Q: What does r2SCAN+rVV10 give for Ba5PbI4 [I4/m]?
A: The ε2^inter(0.5 eV) is 9.2, the ε2^inter(0.75 eV) is 3.0, the ε2^inter(1 eV) is 2.5, the ε2^inter(1.25 eV) is 4.9, the ε2^inter(1.5 eV) is 5.8 and the ε2^inter(2 eV) is 4.9.

Q: What does DFT-r2SCAN give for Al8 Ba3 Y1 [#160]?
A: The ε2^inter(0.5 eV) is 85, the ε2^inter(0.75 eV) is 57, the ε2^inter(1 eV) is 32, the ε2^inter(1.25 eV) is 29, the ε2^inter(1.5 eV) is 32 and the ε2^inter(2 eV) is 20.